We ran DFT (LDA) on AlInGaBAs4 (Pm) and found that its atomic volume is 20.8 Å³ per atom.

We ran DFT (r2SCAN) on fergusonite LuNbO4 (C2/c) and found that its mean shortest distance from O to any other atom is 1.886 Å.

We ran rVV10 on trigonal ordered MoS0.75Se0.25Te (P3m1) and found that its frequency of the lowest Γ-point optical mode (negative values denote imaginary frequencies) is 15.04 cm-1.

When BaPb2 (Pnma) is calculated with HISS (remark: doubtful: the gap is so narrow that the bands may be crossed or inverted), the computed Eg^dir is 0.433 eV.

We ran hybrid DFT (HSE06) on monoclinic Sn3Pb3C4Ge2 (Cm) and found that its near-Fermi-level density of states (DOS, window half-width ≈ 0.4 eV) is 0.073 states/eV per atom and its ΔH_mix relative to Pb3C2Ge (Imm2) and Sn3C2Ge (Imm2) is 5.254 meV atom⁻¹.

We ran hybrid DFT (HSE06) on orthorhombic Mo2CoB2 (Immm) and found that its frequency of the lowest Γ-point optical mode (negative values denote imaginary frequencies) is 214.0 cm-1.

When tetragonal NbSiSe (P4/nmm) is calculated with rVV10, the near-Fermi-level density of states (DOS, window half-width ≈ 0.4 eV) is 0.469 states/eV per atom.

We ran DFT (PBEsol) on trigonal ordered Ga1.5Al0.5NAs (P3m1) and found that its atomic volume is 16.3 Å³ per atom.